Cs1 Ge1 N1 O1 (space group Pca2₁, no. 29) was studied in r2SCAN, where its distance to the next valence band equals 0.05 eV.
Within r2SCAN, TlBeInF4 (space group P21/m) is found to have a distance to the next valence band of 2.45 eV.
Al2 Li3 O6 Rh1 (space group C2/m, no. 12) was studied in r2SCAN, where its distance to the next valence band equals 0.04 eV.
Within r2SCAN+rVV10, C₁₄H₉ClN₄O₂ (space group P2₁, no. 4) is found to have a distance to the next valence band of 0.21 eV.
Bi1 O3 Sm1 (space group C2/m, no. 12) was studied in r2SCAN, where its distance to the next valence band equals 0.42 eV.
In1 Pt2 Sb1 Ti2 (space group I4̄2d, no. 122) was studied in r2SCAN, where its distance to the next valence band equals 0.00 eV.
C28H26N4S4 (space group P-1) was studied in r2SCAN+rVV10, where its distance to the next valence band equals 0.39 eV.
CsBBr3 (space group Pnnm) was studied in r2SCAN+rVV10, where its distance to the next valence band equals 0.00 eV.
Within r2SCAN+rVV10, C₁₁H₁₉NO (space group P1̄, no. 2) is found to have a distance to the next valence band of 0.14 eV.
Within r2SCAN+rVV10, InSn2I5 (space group I4/mcm) is found to have a distance to the next valence band of 0.10 eV.
Ba2 Hf1 O6 Th1 (space group I4/m, no. 87) was studied in r2SCAN, where its distance to the next valence band equals 0.00 eV.
Within r2SCAN, Ac1 Na3 O3 (space group Pm3̄m, no. 221) is found to have a distance to the next valence band of 0.00 eV.
K4Zr5O12 (space group P-3m1) was studied in r2SCAN, where its distance to the next valence band equals 0.12 eV.
Within r2SCAN+rVV10, SrCaMgSbP (space group Cmc21) is found to have a distance to the next valence band of 0.19 eV.
Br1 Cl1 H2 O2 Sr2 (space group P3m1, no. 156) was studied in r2SCAN, where its distance to the next valence band equals 0.00 eV.
ordered Rb₂.₅K₀.₅Bi (space group P6̄m2, no. 187) was studied in r2SCAN+rVV10, where its distance to the next valence band equals 0.06 eV.
Within r2SCAN, ordered Na₀.₅Li₀.₅LaTi₂O₆ (space group P1, no. 1) is found to have a distance to the next valence band of 0.23 eV.
C₁₁H₁₃NO₄ (space group P1̄, no. 2) was studied in r2SCAN+rVV10, where its distance to the next valence band equals 0.16 eV.
C4H20N4O6P2Zn (space group P21/c) was studied in r2SCAN+rVV10, where its distance to the next valence band equals 0.00 eV.
C₁₅H₁₉NO₄S (space group P2₁, no. 4) was studied in r2SCAN+rVV10, where its distance to the next valence band equals 0.18 eV.
CdSnSbP (space group Cc) was studied in r2SCAN+rVV10, where its distance to the next valence band equals 0.11 eV.
Within r2SCAN+rVV10, Ac2 Hf1 Rb2 S6 (space group C2/m, no. 12) is found to have a distance to the next valence band of 0.01 eV.
Within r2SCAN, Dy1 K1 O8 Se2 (space group P3̄, no. 147) is found to have a distance to the next valence band of 0.00 eV.
LiAgPb2F6 (space group R-3) was studied in r2SCAN, where its distance to the next valence band equals 0.00 eV.